Computed values

We ran AM05 on ZnCs₂SbH (space group #11) and found that its formation enthalpy is -0.39 eV/atom.

When a neutral O monovacancy (V_O) (site 2 of 4) in Ga₄BaO₇ (space group #15) (24-atom host supercell) is calculated with HSE06, the average outward breathing displacement of the defect's nearest neighbours is -0.237 angstrom and the maximum atomic displacement in the host lattice is 0.273 angstrom.

We ran OFR2 on Rh₂SrAs₂ (space group #14) (remark: doubtful: it includes the strain energy of another functional's geometry) and found that its formation enthalpy is -0.82 eV/atom.

We ran optB88-vdW on Ga₃Pd(100) surface (space group #63) (thickness t = 6.8 Å) (remark: doubtful: it includes the strain energy of another functional's geometry) and found that its surface energy γ is 0.92 J/m².

We ran AM05 on Zn₂SiF₈(001) surface (space group #12) (thickness t = 8.5 Å) and found that its IP is 8.37 eV.

When a Zr dopant on a W site (Zr_W) in WNb₅C₃ (space group #156) (site fraction 1/4) is calculated with r²SCAN+SOC, the density of states within about 0.4 eV of the Fermi energy is 0.401 states/eV per atom.

We ran HSE12 on Ag₃YLa₂Mg₃ (space group #38) and found that its density of states within about 0.4 eV of the Fermi energy is 0.640 states/eV per atom.

We ran r²SCAN+rVV10 on CoNbSi(001) surface (space group #129) (thickness t = 6.2 Å) (remark: doubtful: it includes the strain energy of another functional's geometry) and found that its surface energy γ is 2.74 J/m².

When Zr3RhCu2Al3 (space group P-62m) is calculated with MACE-MPA-0 (machine-learned potential), the isotropic shear modulus μ (Hill approximation) is 53.06 GPa, the modulus of elasticity (Hill average) is 137.6 GPa, the second-order elastic constant C11 is 172.1 GPa, the second-order elastic constant C12 is 69.52 GPa, the second-order elastic constant C13 is 94.04 GPa and the second-order elastic constant C33 is 158.2 GPa.

We ran r²SCAN+rVV10 on Br substituting for Te in Y10In3Te3 (space group P-62m) (1 in 6) and found that its density of states within about 0.4 eV of the Fermi energy is 0.701 states/eV per atom.

We ran PBEsol on V₂Sc₂GeSi (space group #99) and found that its a is 3.707 angstrom and its unit cell dimension c is 7.136 angstrom.

When In₄PtSr(110) surface (space group #63) (thickness t = 13.2 Å) is calculated with WC (remark: doubtful: it includes the strain energy of another functional's geometry), the surface energy γ is 0.93 J/m².